{"compound": "C₅H₆N₂O₅", "space_group": "P-1", "system": "under 6 GPa", "method": "evGW0@r2SCAN", "theoretical Eg^dir [eV]": 5.015}
{"compound": "NaRbS₄Sc₂", "space_group": "P-6m2", "method": "DD-RSH-CAM", "theoretical Eg^dir [eV]": 4.184}
{"compound": "LiBiO₃ (lithium bismuthate)", "space_group": "R3c", "method": "DFT (LDA)", "theoretical Eg^dir [eV]": 0.856, "experiment": "LiBiO3 (Pccn): band gap = 1.63 eV"}
{"compound": "GeC (germanium carbide)", "space_group": "R3m", "method": "hybrid DFT (HSE06)", "theoretical Eg^dir [eV]": 4.298}
{"compound": "Na2ZnSiSe4", "space_group": "I-4", "method": "CAM-B3LYP", "theoretical Eg^dir [eV]": 5.896}
{"compound": "La₂O₄Pb", "space_group": "Cmcm", "method": "hybrid DFT (HSE06)", "theoretical Eg^dir [eV]": 4.054}
{"compound": "AsBrCl₂Hg₃", "space_group": "Pm", "method": "B3LYP", "theoretical Eg^dir [eV]": 1.299}
{"compound": "CLu₂N₂O₂", "space_group": "P-3m1", "method": "rVV10+U+SOC", "theoretical Eg^dir [eV]": 3.502}
{"compound": "Li₃N (lithium nitride)", "space_group": "P6/mmm", "system": "biaxially strained by +2% in the (0001) plane", "method": "DFT (LDA)", "theoretical Eg^dir [eV]": 1.474}
{"compound": "CsPo", "space_group": "Pbam", "system": "+3% equibiaxial strain in (001), other strain components zero", "method": "DD-r2SCANH", "theoretical Eg^dir [eV]": 1.728}
{"compound": "ordered SrS₀.₂Se₀.₈", "space_group": "Immm", "method": "N12-SX", "theoretical Eg^dir [eV]": 3.357}
{"compound": "SrCaY4O8", "space_group": "Amm2", "method": "M06-SX", "theoretical Eg^dir [eV]": 5.225}
{"compound": "C₆Cl₂N₄S₂", "space_group": "P2₁/c", "system": "under 4 GPa", "method": "HSE06+D3", "theoretical Eg^dir [eV]": 1.827, "hole effective mass mh* harmonically averaged over directions [mₑ]": 2.410}
{"compound": "GeHfS₄", "space_group": "I4₁/a", "method": "GW (G₀W₀@r2SCAN)", "theoretical Eg^dir [eV]": 1.581}
{"compound": "Mg₂PbSe₂Te", "space_group": "Immm", "system": "under uniaxial strain of +1.5% in the [001] direction", "method": "hybrid DFT (HSE06)", "theoretical Eg^dir [eV]": 1.731, "hole effective mass mh* harmonically averaged over directions [mₑ]": 0.145, "E(ε) − E(0) [meV atom⁻¹]": 1.532, "uniaxial stress σ (positive in tension) [GPa]": 1.274}
{"compound": "CH₂ClI", "space_group": "Pna2₁", "system": "biaxially strained by -1% in the (001) plane", "method": "rVV10", "theoretical Eg^dir [eV]": 3.069}